Calculated properties

* substitutional Zn at the Si site 2.6 Å below the Si-terminated (011) surface of MnP-type RhSi, lattice parameters b < a < c: rev-vdW-DF2 height of the zinc atom over the uppermost atoms of the pristine surface -2.47 Å, off-site displacement of Zn 0.11 Å, distance between Zn and the closest Rh atom 2.51 Å, distance between Zn and the closest Si atom 2.68 Å, partial charge on Zn from Bader analysis 0.39 e, maximal displacement magnitude among host atoms 0.26 Å
* substitutional Zn at a lattice site 0.7 Å below the stepped Rh(211) surface: rev-vdW-DF2 height of the zinc atom over the uppermost atoms of the pristine surface -0.53 Å, off-site displacement of Zn 0.21 Å, distance between Zn and the closest Rh atom 2.64 Å, partial charge on Zn from Bader analysis 0.40 e, maximal displacement magnitude among host atoms 0.05 Å